The etch step (*CH2)2(*O)SiF + HCl(g) → (*CH2)(*O)SiClF + *CH3 (HCl breaking the Si-C back bond; CH2 in place of two of the site's O neighbours) on α-cristobalite SiO2(101) with 4.9 single Si-OH groups per nm² (surface area of 1.63 nm² per cell) was studied in HSE06-D3(BJ)//r2SCAN+rVV10 (remark: r2SCAN+rVV10 missed its lab check on barriers), where its E(TS) − E(adsorbed state) equals 2.03 eV, its transition-state energy relative to the separated reactants equals 1.53 eV and its transition-state energy relative to the final state, ETS − EFS equals 1.52 eV.
the reaction Ni(tmeda)Cl2(g) + 5/2 SiH3CH3(g) → NiSi2(s) + tmeda(g) + 1/2 SiCl4(g) + 5/2 H2(g) + 5/2 CH4(g) (tmeda: tetramethylethylenediamine) was studied in ωB97M-V with measured sublimation enthalpies and rev-vdW-DF2's formation energy of the solid (remark: this method missed its lab check), where its enthalpy change of the reaction at 298 K equals -2.24 eV.
Within hybrid DFT (HSE06), B on N's site beside a vacancy of N in free-standing monolayer h-BN is found to have a charge state with the lowest formation energy at midgap EF of 0.00 e, a most positive thermodynamically stable charge of 1 e and a lowest stable charge state of -1 e.
Within r2SCAN ΔSCF on r2SCAN+rVV10 geometries, an N atom (in C6H6N; bonded to H and C, and to 2 Mo of the surface) of the adsorbed product of the step aniline → NHPh* + H* (aniline dissociates at a bond to H) on adsorbate-free Mo (110) facet (coverage 0.89 × 10¹⁴ cm⁻²) (remark: not checked against measurements; the product may have lower forms) is found to have a core-level N 1s binding-energy shift (relative to N bonded to 2 H and C in gaseous aniline, after adding the adsorbate-free surface's work function) of -2.16 eV, an initial-state part of the N 1s shift (relative to N bonded to 2 H and C in gaseous aniline, after adding the adsorbate-free surface's work function) of 1.48 eV and a final-state (screening) part of the N 1s shift (relative to N bonded to 2 H and C in gaseous aniline, after adding the adsorbate-free surface's work function) of -3.64 eV.
Within r2SCAN+rVV10, ferroelectric t-PbTiO3(001) (P4mm) between (001)-oriented palladium plates with no voltage across them (16 cation planes thick, ending in TiO2 below and PbO above, fcc Pd strained to fit the film, abrupt single-domain model, polarized away from the top interface) (remark: not checked against measurements; carriers spilled into the film in r2SCAN+rVV10, so barriers and fields reflect a pinned band edge, not the interface) is found to have an out-of-plane polarization at the film center normalized to the bulk value of 55 %.
Mg dopant on the Zn sublattice at the (10-10)-plane 180° domain wall in wurtzite ZnO (zigzag inversion domain wall IDB*, defect charge 0, one defect in every 101 Å² of wall plane, wall held planar throughout its motion) was studied in LDA on r2SCAN+rVV10 geometries (remark: not checked against measurements), where its barrier to the wall stepping through the defect in the more favorable direction equals 1.607 eV, its harder-direction activation barrier for a domain-wall step across the defect equals 1.608 eV, its largest overall uphill energy for the domain wall to get past the defect, easier of the two directions equals 1.607 eV, its Ea for domain-wall motion past the defect (overall, hard direction) equals 1.608 eV and its Eb of the pristine domain wall (same wall area) equals 1.590 eV.
Within DLPNO-CCSD(T)/CBS//B3LYP-D4 plus ωB97M-V/SMD solvation, Si–F cleavage through HF-assisted water attack on Si(OH)F2-F in aqueous solution (1 M etchant, 3 more waters treated explicitly, associative channel) (remark: this method missed its lab check) is found to have a Gibbs free energy of association of the separated reactants into the reactant complex at 25 °C of 38.0 kJ mol⁻¹, a ΔG of the first intermediate (adduct) vs. separated reactants at 25 °C of 20.7 kJ mol⁻¹, a Gibbs free energy of the second intermediate (adduct) relative to the separated reactants at 25 °C of 26.4 kJ mol⁻¹, a TS3 free energy relative to infinitely separated reactants (Si–F scission with 3 H transfers, T = 25 °C) of 56.9 kJ mol⁻¹ and a Gibbs free energy of the product complex relative to the separated reactants at 25 °C of 31.8 kJ mol⁻¹.
Within DFT-PBEsol, Ru3/MoS2 monolayer, freestanding, with 1 in 16 top S atoms vacant (lowest-energy structure found, unreacted with the surface) (remark: the same calculation in r2SCAN+rVV10 missed its lab check; each separated part has a vacancy of its own) is found to have an energy gain per atom on clustering of isolated adatoms (positive if clustering is favorable) of -0.01 eV and an energy cost of splitting off one atom as an isolated adatom of 0.10 eV.
rocksalt MgO with 1 Mg replaced by Be in a supercell of 16 formula units ((001) epilayer, biaxial strain 0%, SG R3m, pseudocubic a ≤ b, single domain, T = 0 K, const. strain) was studied in DFT-PBEsol (remark: the same calculation in r2SCAN+rVV10 missed its lab check; r2SCAN+rVV10 misses the rise in permittivity seen in real (Be,Mg)O films), where its lowest principal static dielectric constant equals 10.2, its second-largest eigenvalue of the total (electronic + ionic) dielectric tensor equals 10.2 and its highest principal value of the static permittivity tensor equals 11.0.
Within DFT-PBEsol, zinc blende ZnO with Mg on 33.3% of the cation sites (stress-free, one quasi-random Zn32Mg16O48 cell) (remark: not checked against measurements) is found to have a unit-cell edge length a of 4.553 Å.
ScHCl in R-3m (DFT-r2SCAN optimised crystal structure) was studied in DFT (r2SCAN) (remark: without dispersion, so weakly bound layers or chains may lie too far apart), where its resistivity–mean free path product for transport along a, constant-λ approximation equals 49.5 ×10⁻¹⁶ Ω m², its ρλ along the c axis at constant λ equals 9570 ×10⁻¹⁶ Ω m² and its resistivity-mean free path product ρλ in the constant-λ approximation (from the orientationally averaged conductivity) equals 74.1 ×10⁻¹⁶ Ω m².
The Mo-O pair (Mo on Cu's site and interstitial O) in Cu in Fm-3m (108-site supercell, 1.90 Å apart, sharing 3 host neighbours, O beside 3 Cu) was studied in DFT (r2SCAN), where its change in relaxation volume upon pair formation equals 1.9 Å^3, its max. displacement of a matrix atom equals 0.41 Å, its partial charge on molybdenum from Bader analysis equals 0.87 e, its d_min(Mo-Cu) equals 2.61 Å, its displacement of Mo from the ideal lattice site equals 0.10 Å and its partial charge on oxygen from Bader analysis equals -1.06 e.
Within ωB97M-V//ωB97X-D3(BJ), the gas-phase dissociative electron attachment e⁻ + MoO2(OEt) → MoO2 + OEt⁻ (remark: not checked against measurements) is found to have a thermodynamic threshold (T = 0 K) of 2.84 eV.
Within CCSD(T)//ωB97X-D3(BJ), gaseous TeS (name: tellurium monosulfide) (remark: not checked against measurements) is found to have an IE_v of 8.50 eV, an IP_ad of 8.57 eV, a vertical electron affinity EA_v of 1.82 eV and an E(neutral) − E(anion) at the anion's equilibrium geometry of 2.01 eV.
Within rev-vdW-DF2//r2SCAN+rVV10, the etch step (*N)2SiF2 + HF(g) + HF(g) → (*N)SiF3 + *NH + HF(g) (HF breaking the Si-N back bond, with a second HF as the proton's relay; once the site has reacted with 1 HF) on a-Si3N4 (4.3 F nm⁻², 4.3 NH nm⁻²) (Si site with initial bond lengths Si-F 1.58, 1.58 Å and Si-N 1.72, 1.74 Å, breaking the 1.72 Å bond, 1.16 nm² cell) (remark: not checked against measurements; its edge-sharing tetrahedra may be unusually reactive; one patch of a glass that a learned potential made; one site of one small amorphous model; the surface is metastable, as it has a lower form) is found to have an overall reaction energy (isolated reactants to isolated products) of -0.90 eV and a final-state energy relative to the separated reactants (products still adsorbed) of -1.64 eV.
SiCl3OC(CH3)(CHC(CH3)(O)) adsorbed on Si-terminated PtSi(011) (axes b < a < c) was studied in r2SCAN+rVV10//rev-vdW-DF2 (remark: the same calculation in rev-vdW-DF2 missed its lab check; a lower, chelated state may have been missed), where its E_ads (negative if bound) equals -2.96 eV and its formation energy relative to CH4(g), H2O(g), SiH4(g), HCl(g) and H2(g) equals 0.07 eV.